We ran HSE06 on barium iron tantalate [Fm-3m, cubic] and found that its calculated least direct gap is 3.46 eV and its calculated band gap with spin-orbit coupling is 3.37 eV.
We ran HSE06 on SrCuInS3 [P21/m] and found that its calculated least direct gap is 1.67 eV and its calculated band gap with spin-orbit coupling is 1.67 eV.
When CsAlP2Se7 [C2] is calculated with HSE06, the calculated least direct gap is 2.43 eV and the calculated band gap with spin-orbit coupling is 2.41 eV.
When ZnTi2P3O12 [R-3c, rhombohedral] is calculated with HSE06, the calculated least direct gap is 0.47 eV.
We ran HSE06 on VIn3F6 [Pnnm, orthorhombic] and found that its calculated least direct gap is 2.12 eV.
We ran r²SCAN on AuAcSbH [P3m1, trigonal] and found that its calculated least direct gap is 0.84 eV and its calculated band gap with spin-orbit coupling is 0.07 eV.
We ran HSE06 on TcP2O7 [P21, monoclinic] and found that its calculated least direct gap is 3.65 eV.
When GdCrOSe2 [C2/m] is calculated with HSE06, the calculated least direct gap is 1.09 eV.